{"formula": "(103) BePdNi surface", "sg": "P4/nmm, tetragonal", "xc": "r2SCAN+rVV10", "specific surface energy [J/m^2]": 2.28}
{"formula": "NiZnBa2O5", "sg": "Amm2, orthorhombic", "xc": "r²SCAN", "magnetic moment per atom [μB per atom]": 0.00}
{"formula": "Zn27Ir18Ru19Mo16", "sg": "Amm2, orthorhombic", "xc": "r²SCAN", "ΔH_f [eV atom⁻¹]": -0.20}
{"formula": "(0001) Zr2YO5Cl surface", "sg": "P-3m1, trigonal", "xc": "r2SCAN+rVV10", "IP [eV]": 7.63}